compound  symmetry  case  theory  remark  surface energy γ [J/m^2]
CaSn2Sb2(021) slab  #63  -  r2SCAN+rVV10  -  0.50
2H-CaGe2(20-21) slab  -  -  r2SCAN  -  0.86
NaLi2Ag2(100) slab  #123  -  r2SCAN  -  0.38
Sr4Cu2O7(101) slab  #14  -  r2SCAN+U  -  0.91
YAlN2(120) slab  #26  -  r2SCAN  -  1.37
Sr3Se2S(101) slab  #9  -  r2SCAN+rVV10  -  0.54
TlSeS(001) slab  #5  -  r2SCAN+rVV10  -  0.27
SrFe2(SeO3)4(112) slab  #10  -  r2SCAN+U  -  0.44
CuGaGeTe4(211) slab  #82  -  r2SCAN  may be polar  0.41
ordered Mg0.4Hg0.2Zn0.4Se(001) slab  #119  -  r2SCAN  may be polar  1.33
Aurivillius-phase SrBi2Ta2O9  Cmc21  (511) surface  r2SCAN  -  1.13
CaTiO3(11-20) slab  #167  -  r2SCAN  -  1.21